First-principles data

crystalline AlAs (F-43m) containing 6.25 Ge_As impurities per hundred As sites (1.4×10²¹ cm⁻³), regularly spaced neutral dopants, constrained to the pristine r2SCAN cell, no SO coupling
functional: TASK on r2SCAN geometries
remark: the same calculation in HSE06 missed its lab check
calculated energy gap change of the dopant-free host with an equal number of holes in a homogeneous neutralizing background: 0.056 eV
optical mass m_opt with the acceptors replaced by host atoms and jellium at the same hole count: 0.579 m₀
unscreened free-carrier plasma energy of the dopant-free host under p-type jellium doping to the same carrier concentration: 1.80 eV

amorphous In-Zn mixed oxide with a molar In-to-Zn ratio of 1:2, O atom (bonded to 1 In and 3 Zn; 2.73 Å from the defect) at an O vacancy (charge 0; the missing O was bonded to 1 In and 3 Zn; nearest metals Zn at 1.6 Å, In at 1.6 Å, Zn at 2.2 Å, Zn at 2.8 Å and In at 3.3 Å)
functional: HSE06 on r2SCAN geometries
remark: such values missed their lab check; a learned potential made the glass; it may ionize in a larger cell
C_Q(¹⁷O): -3.62 MHz

a-InGaZnO (In:Ga:Zn = 1:3:2), O atom (bonded to 1 In, 1 Ga and 2 Zn at 1.89 to 2.26 Å), sample 8, generated by quenching, no defect introduced
functional: LAK on r2SCAN geometries
remark: such values missed their lab check; a learned potential made the glass
C_Q(¹⁷O): 3.13 MHz

a-InGaZnO (In:Ga:Zn = 1:1:2), O atom (bonded to 1 Ga and 3 Zn; 3.66 Å from the defect) at interstitial H (charge +1; as a hydroxyl; nearest metals Ga at 2.5 Å, In at 2.6 Å, In at 2.7 Å, Ga at 2.9 Å and Zn at 3.0 Å)
functional: HSE06 on r2SCAN geometries
remark: such values missed their lab check; a learned potential made the glass
C_Q(¹⁷O): -2.90 MHz

clean 2×1-reconstructed Ge(001) surface, band of the wag of SiH2 bonded to Ge and Si (mixed with the twist of SiH2 bonded to Ge and Si; rock of SiH3 bonded to Si; one mode per cell) at the reacting site after the step Si2H6(g) → Si2H5* + H* (at neighbouring atoms of two dimers in one row (bare Ge and bare Ge)), simulation cell of 2.6 nm²
functional: r2SCAN+rVV10
remark: not checked against measurements; the product may have lower forms
IR band intensity per simulation cell (electric field along the surface normal): 17 km/mol

acetic acid adsorbed on fluorinated monoclinic ZrO2(001), with 7.5 bridging F per nm², molecularly adsorbed at 0.93 per nm²
functional: r2SCAN+rVV10
adsorbate charge state from Bader charge analysis (net charge, electron gain negative): 0.03 e
shift in the local vacuum level above the surface upon adsorption: -0.78 eV

amorphous In-Ga mixed oxide with a molar In-to-Ga ratio of 1:2, O atom (neighbours Ga at 1.81 Å (which has 4 O), In at 2.08 Å (5 O), In at 2.26 Å (5 O); 2.54 Å from the defect) at an O vacancy (charge 0; the missing O was bonded to 2 In and 1 Ga; nearest metals Ga at 1.5 Å, In at 1.8 Å, In at 2.3 Å, Ga at 3.4 Å and Ga at 3.4 Å)
functional: HSE06 ΔSCF on r2SCAN geometries
remark: not checked against measurements; a learned potential made the glass
core-electron binding energy shift ΔCEBE of O 1s from the O mean in the defect-free film: -0.47 eV

amorphous Ga-Zn oxide (Ga:Zn = 5:1), Ga atom (bonded to 4 O and 1 H; to 4 O without the defect; 1.76 Å from the defect) at an O vacancy with one H 2.2 Å away (charge -1; as H on metal; the missing O was bonded to 2 Ga and 1 Zn; the metals nearest to the vacant site are Ga at 1.4 Å, Ga at 1.6 Å, Zn at 2.4 Å, Ga at 2.7 Å and Zn at 3.1 Å)
functional: HSE06 on r2SCAN geometries
remark: such values missed their lab check; a learned potential made the glass; metals trap two of the electrons
quadrupole interaction constant C_Q of the ⁷¹Ga nucleus: 25.0 MHz

surface reaction acac* → CH3CCHC(CH3)O* + O* on NiAl(100), Al termination, acac: acetylacetonate
functional: r2SCAN+rVV10//rev-vdW-DF2
remark: the same calculation in rev-vdW-DF2 missed its lab check
reaction barrier measured from the adsorbed reactant: 0.26 eV

amorphous Ga-Zn mixed oxide with a molar Ga-to-Zn ratio of 1:5, O atom (bonded to 2 Ga and 1 Zn; 3.37 Å from the defect) at interstitial H (charge +1; as a hydroxyl; nearest metals Zn at 2.4 Å, Zn at 2.6 Å, Zn at 3.1 Å, Ga at 3.1 Å and Zn at 3.1 Å)
functional: LAK on r2SCAN geometries
remark: such values missed their lab check; a learned potential made the glass
C_Q(¹⁷O): 5.09 MHz

amorphous TaC with one added Nb atom, inserted into the largest voids, then relaxed, average over sites
functional: RPBE on r2SCAN geometries
remark: the same calculation in r2SCAN missed its lab check; a learned potential made the glass; the glass settled further at some sites; other atoms move most in some hops; single hops understate the barrier to diffusion
minimum migration energy for one hop: 2.10 eV

clean TiN(100) slab, F atom (bonded to Ti of the surface; one of 2 alike) of the adsorbed product of the step WF5* → WF4* + F* (earlier: WF6 dissociates at its bond to F), surface concentration Γ = 0.86 nm⁻²
functional: RPBE ΔSCF on r2SCAN+rVV10 geometries
remark: its lab check passed, but had no case like this; the product may have lower forms
BE(F 1s) relative to the Fermi edge with single-line experimental calibration: 683.90 eV